We ran r²SCAN+rVV10 with HSE06 band edges on C on the P site in K4BeP2 (space group R-3m, No. 166) and found that its transition level above valence band (0/-1) is 1.83 eV and its transition level below conduction band (0/-1) is 0.06 eV.